{"compound": "MgPb4SSe4", "space_group": "I4mm", "system": "+2.4% biaxial strain parallel to (110), zero out-of-plane strain", "method": "PBE", "harmonic average of the effective mass of holes over crystal directions [m0]": 0.242, "strain energy per atom [meV per atom]": 9.559, "half-trace of the in-plane stress tensor (compression negative) [GPa]": 2.052}